formula  symmetry  functional  result
VInO3  R3c  MACE-MPA-0 (machine-learned potential)  G$_H$ 61.63 GPa; E$_{VRH}$ 166.0 GPa; maximum zone-centre vibrational frequency of the computational cell 693.5 cm⁻¹; In$_2$O$_3$–V$_2$O$_3$ mixing energy (R$\bar{3}$c endmembers as reference) 25.61 meV per atom; Hill-averaged Poisson ratio 0.346; polycrystalline longitudinal elastic wave velocity v$_l$ 6.586 km s⁻¹
V$_4$O$_2$HF$_7$  P1, No. 1  PBEsol  G$_H$ 40.68 GPa; E$_{VRH}$ 104.3 GPa; maximum zone-centre vibrational frequency of the computational cell 1559 cm⁻¹; largest local spin magnetic moment μ$_{spin}$ 1.557 Bohr magnetons; Hill-averaged Poisson ratio 0.282; polycrystalline longitudinal elastic wave velocity v$_l$ 5.897 km s⁻¹
Sc$_2$TiB$_6$  P6/mmm, No. 191  MACE-MPA-0 (machine-learned potential)  G$_H$ 190.1 GPa; E$_{VRH}$ 434.5 GPa; elastic stiffness c11 518.1 GPa; elastic stiffness c12 60.61 GPa; elastic stiffness c13 80.94 GPa; elastic stiffness c33 361.9 GPa
Ba$_2$AuAs  Fm$\bar{3}$m, No. 225  r2SCAN  G$_H$ 22.39 GPa; E$_{VRH}$ 56.40 GPa; Hill-averaged Poisson ratio 0.259; polycrystalline longitudinal elastic wave velocity v$_l$ 3.107 km s⁻¹; v$_t$ (polycrystal) 1.771 km s⁻¹; θ$_D$^el 185.0 K